Y3ScMg12 [P4/mmm] was studied in r²SCAN, where its interband part of Im ε(ω) at a photon energy of 0.5 eV equals 67, its interband part of Im ε(ω) at a photon energy of 0.75 eV equals 48, its interband part of Im ε(ω) at a photon energy of 1 eV equals 27, its interband part of Im ε(ω) at a photon energy of 1.25 eV equals 17, its interband part of Im ε(ω) at a photon energy of 1.5 eV equals 12 and its interband part of Im ε(ω) at a photon energy of 2 eV equals 9.9.